DFT results

Formula, Symmetry, System, Functional, Remark, Result
tetragonal NbNi₂Cu, "P4/mmm, no. 123", fixed NbIr₂Cu cell, WC, -, DOS near E_F (about ±0.2 eV) 1.670 states/eV per atom; Fermi-surface average of v_F 1.544 10⁵ m/s; spin polarisation of the electronic states near the Fermi level 41.30 %; largest single-site spin moment (m_max) 0.460 Bohr magnetons
hexagonal CuYGe, "P6₃mc, no. 186", fixed CuYSn cell, r2SCAN, -, DOS near E_F (about ±0.2 eV) 0.127 states/eV per atom
monoclinic LuAlNb₂O₈, "Cm, no. 8", -, MACE-MPA-0 (machine-learned potential), -, volume 13.8 Å³ per atom
orthorhombic TaCoIrAl, "Pmmm, no. 47", fixed TaRuIrAl cell, MACE-MPA-0 (machine-learned potential), without LO-TO splitting, highest Γ-point phonon frequency 286 1/cm
GaAl3PAs3, Amm2, "+3% biaxial strain in the (001) plane, other dimensions held", r2SCAN, -, "ΔE vs. the undeformed cell 20.75 meV atom⁻¹; average in-plane normal stress (+ tensile, − compressive) 4.725 GPa"
monoclinic Cu₂AlInW₄O₁₆, "C2, no. 5", -, PBEsol, -, incompressibility 150 GPa
monoclinic Cs₂SrPb₂Se₄, "C2/m, no. 12", -1% biaxial strain parallel to (001), r2SCAN, -, volume 36.6 Å³ per atom
trigonal Cd₅HgSe₄Te₂, "P3m1, no. 156", -, SevenNet-0 (machine-learned potential), -, C44 9.49 GPa; Poisson's ratio ν_H in the Hill approximation 0.385; longitudinal sound velocity v_l (polycrystalline) 3.012 km/s; S-wave velocity of the polycrystalline material 1.303 km/s; elastic Debye temperature θ_D 137.8 K